DFT results

harmonic transition-state theory on optB88-vdW//rev-vdW-DF2 run on the reaction SiH2Cl2* → SiH2Cl* + Cl* on Ru/Si-terminated CsCl-type RuSi(110) precovered with 12.3 O per nm², 0.97 nm² cell (remark: the same calculation in rev-vdW-DF2 missed its lab check on clean surfaces' barriers; the surface itself rearranges; it may split as it lands; the layer has a lower arrangement that the search missed; the layer rearranges into a higher form than its reference, and a lower one may exist; the search may have missed a lower arrangement of the layer; may include a further rebuilding of the surface; only an estimate, as no saddle converged) finished: log10 of the forward rate constant in s⁻¹ (200 °C) = -11.1, log10 of the forward rate constant in s⁻¹ (300 °C) = -7.0, log10 of the forward rate constant in s⁻¹ (400 °C) = -4.2
harmonic transition-state theory on rev-vdW-DF2 run on reaction NiCp(NO)* + H* → Ni(NO)* + CpH* on Ni(111) (remark: this method missed its lab check on barriers; the path's real top is probably higher; only an estimate, as no saddle converged) finished: log10 of the forward rate constant in s⁻¹ (200 °C, per site at unit coverages) = 0.1, log10 of the forward rate constant in s⁻¹ (300 °C, per site at unit coverages) = 2.3, log10 of the forward rate constant in s⁻¹ (400 °C, per site at unit coverages) = 3.8
harmonic transition-state theory on optB88-vdW//rev-vdW-DF2 run on reaction Ru(dmpd)2* → Ru(CH3C(CH)CHC(CH2)CH3)(dmpd)* + H* on Ru(0001) precovered with 0.6 dmpd per nm², 1.59 nm² cell, dmpd: 2,4-dimethylpentadienyl (remark: the same calculation in rev-vdW-DF2 missed its lab check on clean surfaces' barriers; may be too fast, as any rise to the separated fragments isn't counted) finished: log10 of the forward rate constant in s⁻¹ (200 °C) = 11.8, log10 of the forward rate constant in s⁻¹ (300 °C) = 12.1, log10 of the forward rate constant in s⁻¹ (400 °C) = 12.3
harmonic transition-state theory on r²SCAN+rVV10//rev-vdW-DF2 run on reaction Ru(Me-amd)2(CO)2* → Ru(Me-amd)(CO)2* + Me-amd* on Al-terminated RuAl(100) precovered with 4.3 C2H5 per nm², 1.61 nm² cell, Me-amd: N,N'-dimethylacetamidinate (remark: the same calculation in rev-vdW-DF2 missed its lab check on clean surfaces' barriers; the barrier may be too high, as the path starts above the reactants' lowest state; only an estimate, as no saddle converged; may be too fast, as any rise to the separated fragments isn't counted) finished: log10 of the forward rate constant in s⁻¹ (200 °C) = -9.7, log10 of the forward rate constant in s⁻¹ (300 °C) = -6.4, log10 of the forward rate constant in s⁻¹ (400 °C) = -4.2, log10 of the reaction probability per collision from the gas (300 °C, if the layer doesn't block it) = -17.1
harmonic transition-state theory on optB88-vdW//rev-vdW-DF2 run on CH₃OH* → CH₃* + OH* on Mo(110) precovered with 10.7 O atoms/nm², cell cross-section 1.12 nm^2 (remark: the same calculation in rev-vdW-DF2 missed its lab check on clean surfaces' barriers; the layer has a lower arrangement that the search missed) finished: log10 of the forward rate constant in s⁻¹ (200 °C) = 1.0, log10 of the forward rate constant in s⁻¹ (300 °C) = 3.2, log10 of the forward rate constant in s⁻¹ (400 °C) = 4.8, log10 of the backward rate constant in s⁻¹ (300 °C, per site at unit coverages) = -7.8, log10 of the reaction probability per collision from the gas (300 °C, if the layer doesn't block it) = -4.2
harmonic transition-state theory on optB88-vdW//rev-vdW-DF2 run on reaction N2H4* → 2 NH2* on Rh(111) precovered with 1.9 (MeCp) per nm², cell cross-section 1.57 nm^2 (remark: the same calculation in rev-vdW-DF2 missed its lab check on clean surfaces' barriers) finished: log10 of the forward rate constant in s⁻¹ (200 °C) = 9.2, log10 of the forward rate constant in s⁻¹ (300 °C) = 9.7, log10 of the forward rate constant in s⁻¹ (400 °C) = 10.1, log10 of the backward rate constant in s⁻¹ (300 °C, per site at unit coverages) = -2.1
harmonic transition-state theory on RPBE//rev-vdW-DF2 run on reaction of adsorbed MoF₅ with adsorbed SiI₃ to adsorbed MoF₄ and adsorbed SiFI₃ on Si-terminated hexagonal MoSi₂(101̄1) (remark: the surface itself rearranges; an adsorbate has partly split; the path's real top is probably higher; only an estimate, as no saddle converged) finished: log10 of the forward rate constant in s⁻¹ (200 °C, per site at unit coverages) = -0.5, log10 of the forward rate constant in s⁻¹ (300 °C, per site at unit coverages) = 2.0, log10 of the forward rate constant in s⁻¹ (400 °C, per site at unit coverages) = 3.8
harmonic transition-state theory on r²SCAN+rVV10//rev-vdW-DF2 run on SiCl₂N(CH₃)₂(ads) → SiClN(CH₃)₂(ads) + Cl(ads) on NiSi(010) (Ni/Si termination, b < a < c) (remark: the same calculation in rev-vdW-DF2 missed its lab check on barriers; the barrier may be too low, as DFT didn't follow the whole path) finished: log10 of the forward rate constant in s⁻¹ (200 °C) = 9.7, log10 of the forward rate constant in s⁻¹ (300 °C) = 10.2, log10 of the forward rate constant in s⁻¹ (400 °C) = 10.5, log10 of the backward rate constant in s⁻¹ (300 °C, per site at unit coverages) = 1.5
harmonic transition-state theory on rev-vdW-DF2 run on SiHI₂–H bond-breaking step SiH₂I₂* → SiHI₂* + H* on Si-terminated t-WSi₂(112) with 6.4 CH nm⁻² preadsorbed, cell cross-section 1.24 nm^2 (remark: this method missed its lab check on clean surfaces' barriers; the surface itself rearranges; the layer rearranges into a higher form than its reference, and a lower one may exist; the saddle is mainly another motion than the bond's breaking) finished: log10 of the forward rate constant in s⁻¹ (200 °C) = 5.9, log10 of the forward rate constant in s⁻¹ (300 °C) = 7.0, log10 of the forward rate constant in s⁻¹ (400 °C) = 7.7, log10 of the backward rate constant in s⁻¹ (300 °C, per site at unit coverages) = -0.8
harmonic transition-state theory on rev-vdW-DF2 run on AlH(CH₃)* → Al(CH₃)* + H* on Al/Cu-terminated η2-CuAl(001) (axes b < c < a) (remark: this method missed its lab check on barriers) finished: log10 of the forward rate constant in s⁻¹ (200 °C) = 5.1, log10 of the forward rate constant in s⁻¹ (300 °C) = 6.6, log10 of the forward rate constant in s⁻¹ (400 °C) = 7.7, log10 of the backward rate constant in s⁻¹ (300 °C, per site at unit coverages) = 9.2
harmonic transition-state theory on rev-vdW-DF2 run on dissociation of adsorbed CH₃CH(CH₃)NH into CH₃CH(CH₃)N* and H* on Al-terminated NiAl(100) (remark: this method missed its lab check on barriers) finished: log10 of the forward rate constant in s⁻¹ (200 °C) = 2.6, log10 of the forward rate constant in s⁻¹ (300 °C) = 4.5, log10 of the forward rate constant in s⁻¹ (400 °C) = 5.9, log10 of the backward rate constant in s⁻¹ (300 °C, per site at unit coverages) = 5.1
harmonic transition-state theory on optB88-vdW//rev-vdW-DF2 run on reaction NH₃* + O* -> NH₂* + OH* on silicon-terminated ZrSi₂(021) (axis order c < a < b) (remark: the same calculation in rev-vdW-DF2 missed its lab check on barriers) finished: log10 of the forward rate constant in s⁻¹ (200 °C, per site at unit coverages) = 6.5, log10 of the forward rate constant in s⁻¹ (300 °C, per site at unit coverages) = 7.5, log10 of the forward rate constant in s⁻¹ (400 °C, per site at unit coverages) = 8.2, log10 of the backward rate constant in s⁻¹ (300 °C, per site at unit coverages) = 4.3
harmonic transition-state theory on rev-vdW-DF2 run on SiH₂I₂* → SiHI₂* + H* on I-precovered Co/Si-terminated CoSi(100) (5.1 I/nm²), cell cross-section 1.17 nm^2 (remark: this method missed its lab check on clean surfaces' barriers; it may split as it lands; the layer rearranges into a higher form than its reference, and a lower one may exist; the search may have missed a lower arrangement of the layer) finished: log10 of the forward rate constant in s⁻¹ (200 °C) = 10.0, log10 of the forward rate constant in s⁻¹ (300 °C) = 10.5, log10 of the forward rate constant in s⁻¹ (400 °C) = 10.8
harmonic transition-state theory on r²SCAN+rVV10//rev-vdW-DF2 run on Ir(CH₃C(O)CHC(CH₂)O)(C₂H₄)₂(ads) → Ir(C₂H₄)₂(ads) + CH₃C(O)CHC(CH₂)O(ads) on Ir(100) (remark: the same calculation in rev-vdW-DF2 missed its lab check on barriers; a bond is so stretched that an adsorbate may be little more than its pieces; the barrier may be too low, as DFT didn't follow the whole path) finished: log10 of the forward rate constant in s⁻¹ (200 °C) = 10.7, log10 of the forward rate constant in s⁻¹ (300 °C) = 11.1, log10 of the forward rate constant in s⁻¹ (400 °C) = 11.3, log10 of the backward rate constant in s⁻¹ (300 °C, per site at unit coverages) = 3.3
harmonic transition-state theory on RPBE//rev-vdW-DF2 run on the reaction Ti(CH3)2Cp2* → Ti(cyclo[CCHCHCHCH])(CH3)2(Cp)* + H* on Si-terminated C54-TiSi2(111) precovered with 2.8 (Cp) per nm², 1.82 nm² cell (remark: the surface itself rearranges; may be too fast, as any rise to the separated fragments isn't counted; the reactant is unbound in this method, so this means little) finished: log10 of the forward rate constant in s⁻¹ (200 °C) = -16.6, log10 of the forward rate constant in s⁻¹ (300 °C) = -11.9, log10 of the forward rate constant in s⁻¹ (400 °C) = -8.6
harmonic transition-state theory on rev-vdW-DF2 run on reaction Al(C2H5)* + H* → Al* + C2H6* on Al/Cu-terminated θ-CuAl2(101) (remark: this method missed its lab check on barriers) finished: log10 of the forward rate constant in s⁻¹ (200 °C, per site at unit coverages) = -2.9, log10 of the forward rate constant in s⁻¹ (300 °C, per site at unit coverages) = -0.2, log10 of the forward rate constant in s⁻¹ (400 °C, per site at unit coverages) = 1.8, log10 of the backward rate constant in s⁻¹ (300 °C, per site at unit coverages) = -1.5
harmonic transition-state theory on optB88-vdW//rev-vdW-DF2 run on reaction AlH3(N(CH3)3)* → AlH3* + N(CH3)3* on Al/Sc-terminated Al3Sc(111) precovered with 2.5 Me-amd per nm², 2.03 nm² cell, Me-amd: N,N'-dimethylacetamidinate (remark: the same calculation in rev-vdW-DF2 missed its lab check on clean surfaces' barriers; the layer rearranges into a higher form than its reference, and a lower one may exist; it may split as it lands; only an estimate, as no saddle converged; may be too fast, as any rise to the separated fragments isn't counted) finished: log10 of the forward rate constant in s⁻¹ (200 °C) = 8.8, log10 of the forward rate constant in s⁻¹ (300 °C) = 9.7, log10 of the forward rate constant in s⁻¹ (400 °C) = 10.4
harmonic transition-state theory on r²SCAN+rVV10//rev-vdW-DF2 run on dissociation of SiClI* into SiI* and Cl* on the Si-terminated HfSi(210) surface (lattice parameters b < c < a) (remark: the same calculation in rev-vdW-DF2 missed its lab check on barriers) finished: log10 of the forward rate constant in s⁻¹ (200 °C) = 11.0, log10 of the forward rate constant in s⁻¹ (300 °C) = 11.3, log10 of the forward rate constant in s⁻¹ (400 °C) = 11.5, log10 of the backward rate constant in s⁻¹ (300 °C, per site at unit coverages) = 8.8
harmonic transition-state theory on optB88-vdW//rev-vdW-DF2 run on the reaction SiH3Cl* → SiH2Cl* + H* on Si-terminated Mo3Si(110) precovered with 3.7 N(CH3)2 per nm², 1.35 nm² cell (remark: the same calculation in rev-vdW-DF2 missed its lab check on clean surfaces' barriers; an adsorbed state may be short-lived; the layer rearranges into a higher form than its reference, and a lower one may exist; the search may have missed a lower arrangement of the layer) finished: log10 of the forward rate constant in s⁻¹ (200 °C) = 10.2, log10 of the forward rate constant in s⁻¹ (300 °C) = 10.8, log10 of the forward rate constant in s⁻¹ (400 °C) = 11.2
harmonic transition-state theory on RPBE//rev-vdW-DF2 run on Hf(NH)Br₂* + H* → Hf(NH)Br* + HBr* step on the (100) surface of HfN with mixed Hf/N termination (remark: freeing the products takes more than this barrier; the path's real top is probably higher; only an estimate, as no saddle converged; a reactant or product has no intact minimum) finished: log10 of the forward rate constant in s⁻¹ (200 °C, per site at unit coverages) = -15.1, log10 of the forward rate constant in s⁻¹ (300 °C, per site at unit coverages) = -10.0, log10 of the forward rate constant in s⁻¹ (400 °C, per site at unit coverages) = -6.4
harmonic transition-state theory on rev-vdW-DF2 run on SiH₃Cl(ads) → SiH₂Cl(ads) + H(ads) on Si-terminated CoSi₂(111), iPr-amd-precovered at 1.3 nm⁻², 1.49 nm² cell, iPr-amd: N,N'-diisopropylacetamidinate (remark: this method missed its lab check on clean surfaces' barriers; DFT didn't follow the whole path) finished: log10 of the forward rate constant in s⁻¹ (200 °C) = 6.6, log10 of the forward rate constant in s⁻¹ (300 °C) = 7.5, log10 of the forward rate constant in s⁻¹ (400 °C) = 8.2, log10 of the backward rate constant in s⁻¹ (300 °C, per site at unit coverages) = 0.2
harmonic transition-state theory on rev-vdW-DF2 run on scission of Al(CH₃O)(CH₃)₂* into Al(CH₃O)(CH₃)* and CH₃* on Al-terminated ZrAl₃ (110) in the D0₂₃ (ZrAl3-type) structure (remark: this method missed its lab check on barriers; no saddle, as the path falls straight to the products) finished: log10 of the forward rate constant in s⁻¹ (200 °C) = 13.0, log10 of the forward rate constant in s⁻¹ (300 °C) = 13.1, log10 of the forward rate constant in s⁻¹ (400 °C) = 13.1, log10 of the backward rate constant in s⁻¹ (300 °C, per site at unit coverages) = 11.1, log10 of the reaction probability per collision from the gas (300 °C) = 0.0
harmonic transition-state theory on RPBE//rev-vdW-DF2 run on reaction AlH2(Me-amd)* → AlH2* + Me-amd* on Al-terminated Ni2Al3(10-11), Me-amd: N,N'-dimethylacetamidinate (remark: the barrier may be far too high, as the path may not begin at the reactant's lowest pose; no saddle, as the path falls straight to the products) finished: log10 of the forward rate constant in s⁻¹ (200 °C) = 12.5, log10 of the forward rate constant in s⁻¹ (300 °C) = 12.8, log10 of the forward rate constant in s⁻¹ (400 °C) = 13.0, log10 of the backward rate constant in s⁻¹ (300 °C, per site at unit coverages) = 7.0, log10 of the reaction probability per collision from the gas (300 °C) = 0.0
harmonic transition-state theory on r²SCAN+rVV10//rev-vdW-DF2 run on reaction TiCpCl3* → TiCpCl2* + Cl* on Al-terminated γ-TiAl(110) precovered with 3.7 CH3CH(CH2)CH3 per nm², cell cross-section 1.37 nm^2 (remark: the same calculation in rev-vdW-DF2 missed its lab check on clean surfaces' barriers; the surface itself rearranges; the barrier may be too high, as the path starts above the reactants' lowest state; the energy of spin polarization is rev-vdW-DF2's; the layer rearranges into a higher form than its reference, and a lower one may exist; may include a further rebuilding of the surface; the slab's lower magnetic state isn't used; may be too fast, as any rise to the separated fragments isn't counted) finished: log10 of the forward rate constant in s⁻¹ (200 °C) = 5.6, log10 of the forward rate constant in s⁻¹ (300 °C) = 6.9, log10 of the forward rate constant in s⁻¹ (400 °C) = 7.8
harmonic transition-state theory on r²SCAN+rVV10//rev-vdW-DF2 run on TaCl₅* dissociation into TaCl₄* and Cl* on Al-terminated Al₃Ta(110) with 17.2 preadsorbed H atoms per nm², cell cross-section 1.4 nm^2 (remark: the same calculation in rev-vdW-DF2 missed its lab check on clean surfaces' barriers; the surface itself rearranges; it may split as it lands; the search may have missed a lower arrangement of the layer; may include a further rebuilding of the surface; may be too fast, as any rise to the separated fragments isn't counted) finished: log10 of the forward rate constant in s⁻¹ (200 °C) = 10.9, log10 of the forward rate constant in s⁻¹ (300 °C) = 11.0, log10 of the forward rate constant in s⁻¹ (400 °C) = 11.2